First-principles data

oxygen-vacancy–nitrogen complex near the interface of an amorphous Al<sub>2</sub>O<sub>3</sub> film on amorphous InGaZn<sub>4</sub>O<sub>7</sub>, at a depth of 0.2 Å in amorphous Al<sub>2</sub>O<sub>3</sub> from interface 1
functional: HSE
remark: one site in one model; a nearby site is lower; a lower state of another sort isn't counted; not checked against measurements
energy released on binding a free N atom, with the defect in charge state +1 both before and after: 3.86 eV

O vacancy with added N near the interface of SiO2 on Si3N4, at a depth of 0.2 Å in amorphous Si<sub>3</sub>N<sub>4</sub> from interface 1
functional: HSE
remark: one site in one model; the defect moves or rebonds away from this site; not checked against measurements
energy released on binding a free N atom, with the defect in charge state +1 both before and after: 5.52 eV

an O vacancy with added N near the interface of amorphous HfO2 on amorphous InGa3Zn2O8, 2.0 Å into the amorphous HfO2 from interface 1
functional: HISS
remark: one site in one model; includes a wider rearrangement of the stack; a lower structure may be missing; not checked against measurements
energy released on binding a free N atom, with the defect in charge state +2 both before and after: 1.02 eV
N binding energy with E<sub>F</sub> at the valence band edge of a-InGa<sub>3</sub>Zn<sub>2</sub>O<sub>8</sub> (free-atom reference, positive = bound): 8.52 eV
N binding energy with E<sub>F</sub> at midgap of a-InGa<sub>3</sub>Zn<sub>2</sub>O<sub>8</sub> (free-atom reference, positive = bound): 4.71 eV
nitrogen binding energy (positive when bound, relative to the free atom) for E<sub>F</sub> at the bottom of the conduction band of amorphous InGa<sub>3</sub>Zn<sub>2</sub>O<sub>8</sub>: 3.22 eV

an O vacancy with added N near the interface of amorphous HfO2 on amorphous InGaZn4O7, 0.2 Å into the amorphous HfO2 from interface 1
functional: HISS
remark: one site in one model; not checked against measurements
energy released on binding a free N atom, with the defect in charge state 0 both before and after: 5.63 eV